Computed values

vacant O site in amorphous In–Ga–Zn oxide (In:Ga:Zn = 3:1:1), 168-atom sample no. 5 by r2SCAN + transition-state theory (remark: a learned potential made the glass; not checked against measurements; corrected for the glass's own relaxation) → log10 of the defect's diffusivity in cm²/s (at 100 °C, Fermi level at the conduction band minimum, with trapping at charge 0) -15.3, log10 of the defect's diffusivity in cm²/s (at 200 °C, Fermi level at the conduction band minimum, with trapping at charge 0) -12.7, log10 of the defect's diffusivity in cm²/s (at 300 °C, Fermi level at the conduction band minimum, with trapping at charge 0) -10.9, log10 of the defect's diffusivity in cm²/s (at 400 °C, Fermi level at the conduction band minimum, with trapping at charge 0) -9.7